DFT results

ωB97X-D3(BJ) gives the gas-phase oxidative addition Cu(acac) + SiH4 → CuH(SiH3)(acac) (acac: acetylacetonate) a Hirshfeld charge of Cu in the first reactant of 0.41 e, a length of the reacting Si–H bond in the second reactant of 1.48 Å, a Mayer bond order in reactant 2 of the Si–H bond involved in the reaction of 0.96 and a Si Hirshfeld charge (reactant 2) of 0.29 e.